Crystal & Case & Theory & Remark & Transition-state destabilization relative to the clean surface, both energies referenced to the gas (positive = less stable) [eV] \\
\hline
reaction AlH3(N(CH3)3)* → AlH2(N(CH3)3)* + H* on Al-terminated θ-CuAl2(001) precovered with 2.2 dmap per nm² & 1.83 nm² cell, dmap: 1-dimethylamino-2-propoxide & optB88-vdW//rev-vdW-DF2 & the same calculation in rev-vdW-DF2 missed its lab check on clean surfaces' barriers; the saddle has no imaginary mode on a rigid slab; the surface itself rearranges; the clean surface's cell may differ in width & 0.61 \\